When a-Al₀.₆Si₀.₄O₁.₀₃N₀.₄₄ on a 4H-SiC substrate is calculated with r2SCAN with hybrid band edges (remark: a learned potential made the glass), the valence band offset Ev(4H-SiC) − Ev(Al₀.₆Si₀.₄O₁.₀₃N₀.₄₄) is 2.00 eV. We ran r2SCAN with HSE06 band edges on AuSc on a-Al₂O₃ (remark: a learned potential made the glass; doubtful) and found that its Schottky barrier Φp is 4.75 eV. We ran r2SCAN with HSE06 band edges on Ru₃Os on a-Al₂O₃ (remark: a learned potential made the glass; doubtful) and found that its Schottky barrier Φp is 3.83 eV. When Ti₃Pt on a-SiO₂ is calculated with r2SCAN with HSE06 band edges (remark: a learned potential made the glass; doubtful), the Schottky barrier Φp is 5.57 eV. We ran r2SCAN with HSE06 band edges on Ca on a-HfSiO₄ (remark: a learned potential made the glass; doubtful) and found that its Schottky barrier Φp is 5.15 eV. When Al3Ru on amorphous ZrO2 is calculated with r2SCAN with HSE06 band edges (remark: a learned potential made the glass; doubtful), the Schottky barrier Φp is 4.28 eV. We ran r2SCAN with HSE06 band edges on AuLa on a-SiO₂ (remark: a learned potential made the glass; doubtful) and found that its Schottky barrier Φp is 5.98 eV. We ran r2SCAN with HSE06 band edges on AlCa on a-HfO₂ (remark: a learned potential made the glass; doubtful) and found that its Schottky barrier Φp is 4.70 eV. When HfRu on a-ZrO₂ is calculated with r2SCAN with HSE06 band edges (remark: a learned potential made the glass; doubtful), the Schottky barrier Φp is 4.04 eV. When amorphous Sr0.5Ta0.5O1.5N0.17 on 4H-SiC is calculated with r2SCAN with hybrid band edges (remark: a learned potential made the glass), the valence band offset Ev(4H-SiC) − Ev(Sr₀.₅Ta₀.₅O₁.₅N₀.₁₇) is 2.49 eV. We ran r2SCAN with HSE06 band edges on CrSc on a-HfO₂ (remark: a learned potential made the glass; doubtful) and found that its Schottky barrier Φp is 4.57 eV. We ran r2SCAN with HSE06 band edges on CoSr on a-ZrO₂ (remark: a learned potential made the glass; doubtful) and found that its Schottky barrier Φp is 4.38 eV. When Lu₃Tc on a-ZrO₂ is calculated with r2SCAN with HSE06 band edges (remark: a learned potential made the glass; doubtful), the Schottky barrier Φp is 4.33 eV. We ran r2SCAN with HSE06 band edges on Mo₃Ru on a-HfO₂ (remark: a learned potential made the glass; doubtful) and found that its Schottky barrier Φp is 3.98 eV. When a-Al₂Be₂O₅ on a GaN substrate is calculated with r2SCAN with hybrid band edges (remark: a learned potential made the glass), the valence band offset Ev(GaN) − Ev(Al₂Be₂O₅) is 1.73 eV. We ran r2SCAN+rVV10 with HSE06 band edges on Pm-3m TmIn3(100) on Fm-3m PbSe(100) (remark: this method failed a lab check: a barrier's change between two metals on one substrate; 4f levels left out) and found that its Schottky barrier Φp is 0.948 eV. When a-Ta₂Ti₂O₉ on a 4H-SiC substrate is calculated with r2SCAN with hybrid band edges (remark: a learned potential made the glass), the valence band offset Ev(4H-SiC) − Ev(Ta₂Ti₂O₉) is 2.08 eV. We ran r2SCAN with hybrid band edges on amorphous Al0.8Dy0.2O1.5 on GaN (remark: a learned potential made the glass; 4f levels left out) and found that its valence band offset Ev(GaN) − Ev(Al₀.₈Dy₀.₂O₁.₅) is 1.34 eV. We ran r2SCAN with hybrid band edges on amorphous Sc1O1.29N0.14 on 4H-SiC (remark: a learned potential made the glass) and found that its valence band offset Ev(4H-SiC) − Ev(Sc₁O₁.₂₉N₀.₁₄) is 1.50 eV. We ran r2SCAN with hybrid band edges on amorphous AlScO3 on 4H-SiC (remark: a learned potential made the glass) and found that its valence band offset Ev(4H-SiC) − Ev(AlScO₃) is 2.31 eV. When Sc3W on amorphous ZrO2 is calculated with r2SCAN with HSE06 band edges (remark: a learned potential made the glass; doubtful), the Schottky barrier Φp is 4.31 eV. When a-Sc₀.₈Al₀.₂O₁.₅ on a GaN substrate is calculated with r2SCAN with hybrid band edges (remark: a learned potential made the glass), the valence band offset Ev(GaN) − Ev(Sc₀.₈Al₀.₂O₁.₅) is 0.940 eV. When the Pmmn Cu₃Sn(100)/Fm3̄m PbTe(111) interface is calculated with r2SCAN+rVV10 with HSE06 band edges (remark: this method failed a lab check: a barrier's change between two metals on one substrate), the Schottky barrier Φp is 0.316 eV. We ran r2SCAN+rVV10 with HSE06 band edges on the PtTe₂–ML BiOCl interface (remark: this method failed a lab check: a barrier's change between two contacts, against spectra) and found that its Schottky barrier Φp is 3.68 eV. When AgV on a-ZrO₂ is calculated with r2SCAN with HSE06 band edges (remark: a learned potential made the glass; doubtful), the Schottky barrier Φp is 3.97 eV. We ran r2SCAN with HSE06 band edges on Bi₃Y on a-HfO₂ (remark: a learned potential made the glass; doubtful) and found that its Schottky barrier Φp is 4.13 eV. We ran r2SCAN with HSE06 band edges on CdNb on a-Al₂O₃ (remark: a learned potential made the glass; doubtful) and found that its Schottky barrier Φp is 4.52 eV. When MnSi₃ on a-Al₂O₃ is calculated with r2SCAN with HSE06 band edges (remark: a learned potential made the glass; doubtful), the Schottky barrier Φp is 4.27 eV. We ran r2SCAN with HSE06 band edges on AlLu on a-Al₂O₃ (remark: a learned potential made the glass; doubtful) and found that its Schottky barrier Φp is 4.83 eV. We ran r2SCAN with HSE06 band edges on PdSc on a-SiO₂ (remark: a learned potential made the glass; doubtful) and found that its Schottky barrier Φp is 5.76 eV. We ran r2SCAN with hybrid band edges on a-Zr₀.₈La₀.₂O₁.₁₆N₀.₅ on a 4H-SiC substrate (remark: a learned potential made the glass) and found that its valence band offset Ev(4H-SiC) − Ev(Zr₀.₈La₀.₂O₁.₁₆N₀.₅) is 1.02 eV. When the Sc(0001)–ML BiOCl interface is calculated with r2SCAN+rVV10 with HSE06 band edges (remark: the sheet didn't stay whole; this method failed a lab check: a barrier's change between two contacts, against spectra), the Schottky barrier Φp is 3.35 eV.